Calculated properties

## Fr₄AtBr₃ (Cmmm, No. 65)
HSE06 results
computed least direct gap: 4.17 eV
computed band gap with spin-orbit coupling: 3.41 eV
computed least direct gap with spin-orbit coupling: 3.41 eV

## CuKF₄ (P2₁/c, No. 14)
HSE06 results
computed least direct gap: 3.62 eV
computed band gap with spin-orbit coupling: 3.56 eV

## CH₉Cl₂N₅ (P2₁/c, No. 14)
HSE06 results
computed least direct gap: 6.28 eV
computed band gap with spin-orbit coupling: 6.28 eV

## CdNaFrS₂ (I-4m2, No. 119)
HSE06 results
computed least direct gap: 2.57 eV
computed band gap with spin-orbit coupling: 2.53 eV
computed least direct gap with spin-orbit coupling: 2.53 eV

## Cs3GeAsSe5 (P21/c)
r²SCAN+rVV10 results
computed least direct gap: 2.20 eV

## CuZnMo2O8 (P1)
r²SCAN+U results
computed least direct gap: 2.16 eV

## In₂Tl₃RbBr₆ (C2/m, No. 12)
HSE06 results
computed least direct gap: 2.65 eV
computed band gap with spin-orbit coupling: 2.50 eV
computed least direct gap with spin-orbit coupling: 2.52 eV

## VSbO₄ (Pnna, No. 52)
HSE06 results
computed least direct gap: 2.51 eV
computed band gap with spin-orbit coupling: 2.38 eV
computed least direct gap with spin-orbit coupling: 2.51 eV

## NpBi₃K₃S₈ (R-3m, No. 166)
HSE06 results
computed least direct gap: 2.48 eV

## UAuFrSe₃ (Cmcm, No. 63)
HSE06 results
computed least direct gap: 2.11 eV

## C14H8Mn2N2O10 (P21/c)
HSE06 results
computed least direct gap: 2.71 eV

## ErI₃O₉ (P2₁/c, No. 14)
HSE06 results
remark: 4f levels left out
computed least direct gap: 5.16 eV
computed band gap with spin-orbit coupling: 5.06 eV
computed least direct gap with spin-orbit coupling: 5.06 eV

## C₁₃H₉BF₂N₂O (Cc, No. 9)
HSE06 results
computed least direct gap: 2.34 eV
computed band gap with spin-orbit coupling: 2.34 eV

## TaRb₃Po₃Se (R3m, No. 160)
r²SCAN+rVV10 results
computed least direct gap: 1.42 eV
computed band gap with spin-orbit coupling: 1.04 eV
computed least direct gap with spin-orbit coupling: 1.04 eV

## K3La3HfSe8 (R-3m)
HSE06 results
computed least direct gap: 2.51 eV
computed band gap with spin-orbit coupling: 2.35 eV
computed least direct gap with spin-orbit coupling: 2.35 eV

## C₁₀H₁₁Cl₅N₂Re (P2₁/m, No. 11)
HSE06 results
computed least direct gap: 2.92 eV

## perovskite CuKF₃ (I4/mcm, No. 140)
HSE06 results
computed least direct gap: 4.47 eV

## MgHfF6 (R-3)
HSE06 results
computed least direct gap: 9.91 eV
computed band gap with spin-orbit coupling: 9.90 eV
computed least direct gap with spin-orbit coupling: 9.90 eV

## KMnBr3 (Pnma)
HSE06 results
computed least direct gap: 4.42 eV

## YTbO₂Te (P2₁/m, No. 11)
r²SCAN results
remark: 4f levels left out
computed least direct gap: 2.89 eV
computed band gap with spin-orbit coupling: 2.18 eV
computed least direct gap with spin-orbit coupling: 2.81 eV

## TaAgSe₃ (Cmcm, No. 63)
HSE06 results
computed least direct gap: 0.38 eV
computed band gap with spin-orbit coupling: 0.05 eV
computed least direct gap with spin-orbit coupling: 0.26 eV

## C₁₉H₉F₆O₃P (R-3c, No. 167)
HSE06 results
computed least direct gap: 2.57 eV
computed band gap with spin-orbit coupling: 2.57 eV

## VSrCsSe₄ (P2₁/m, No. 11)
HSE06 results
computed least direct gap: 1.98 eV
computed band gap with spin-orbit coupling: 1.85 eV

## Cd₂Ag₃Cl₈ (C2/m, No. 12)
HSE06 results
computed least direct gap: 0.69 eV